formula & symmetry & system & method & remark & result \\
\hline
B1 MgS & - & neutral Mg vacancy defect, 54 atoms per supercell & PBE0 & doubtful & total spin magnetic moment of the cell 2 μ_B \\
LiAlS2 & P3m1 & neutral Li vacancy, 36-atom cell & DFT-PBE & - & total spin magnetic moment of the cell 1 μ_B; largest on-site spin moment 0.134 μ_B \\